Computed values

Compound, Theory, Electron barrier from the lower sheet into the upper [eV]
WS2/PtSe2 heterobilayer, r2SCAN+rVV10 with HSE06 band edges, 0.308